HSE06 hybrid DFT run on GeLa3N, (100)-oriented slab, film thickness ~10 Å, plane indexed on the ordered lattice finished: WF = 2.01 eV